Simulation summary

| compound | theory | remark | WF_eff [eV] | Φm,vac (separated metal slab) [eV] | unrelaxed work of separation [J/m^2] |
|---|---|---|---|---|---|
| CoNi in contact with SiO2 | DFT (r2SCAN) | a learned potential made the glass | 4.252 | 4.443 | 0.701 |